Calculated properties

## LiCaP [P-62m]
PBEsol results
formation energy from the elements: -1.06 eV atom⁻¹

## MoHfS$_{3}$Te [#156], 4 GPa
optB88-vdW results
V/N: 20.3 Å^3/atom

## CuCa$_{2}$O$_{4}$ [#139]
MACE-MPA-0 (machine-learned potential) results
formation energy from the elements: -1.97 eV atom⁻¹

## Al$_{3}$BN$_{2}$P$_{2}$ [#8]
PBEsol results
hole effective mass m$_{h}$* harmonically averaged over directions: 0.373 m_e
G$_{Hill}$: 78.19 GPa
Young's modulus E in the Hill approximation: 197.7 GPa
Poisson's ratio ν$_{H}$ in the Hill approximation: 0.264
hardness (Vickers, empirical estimate): 11.81 GPa

## NbZrCN [#51]
OFR2 results
V/N: 11.6 Å^3/atom

## ZnCuIrBa [#160]
PBEsol+SOC results
mean density of states in a window of roughly ±0.2 eV centred on E$_{F}$: 0.493 states/eV per atom

## LGSe [#122]
r2SCAN results
formation energy from the elements: -1.06 eV atom⁻¹

## CdCo$_{2}$Sc [#12]
PBEsol results
V/N: 14.2 Å^3/atom

## alpha-manganese selenide [#225]
HSE06 results
remark: not the ground state
magnetization M: 2.50 μB per atom

## Ni$_{2}$Sc$_{2}$Si [#71], -2.25% (001) biaxial strain
r2SCAN results
remark: without LO-TO splitting
maximum zone-center phonon frequency (no LO-TO splitting): 429 1/cm

## SnTiBa$_{2}$S$_{6}$ [#148]
LDA results
V/N: 22.6 Å^3/atom

## calcium-intercalated graphite (CaC$_{6}$)
r2SCAN results
formation energy from the elements: -0.16 eV atom⁻¹

## CoAg$_{2}$Ba$_{2}$O$_{2}$Se$_{2}$ [#139]
PET-OMat-S (machine-learned potential) results
lowest Γ-point phonon frequency excluding acoustic modes (imaginary reported as negative): 46.11 1/cm

## Ga$_{2}$AsBi [#160], lattice parameters set to Ga$_{2}$AsSb values
PBEsol results
mean density of states in a window of roughly ±0.2 eV centred on E$_{F}$: 0.099 states/eV per atom

## ordered AgGa$_{1.5}$Al$_{1.5}$ [#155]
r2SCAN results
formation energy from the elements: 0.12 eV atom⁻¹

## magnesium metavanadate [#12]
PBE0-1/3 results
remark: doubtful: a label or description may not fit the structure that was computed
calculated VBM–CBM gap: 5.69 eV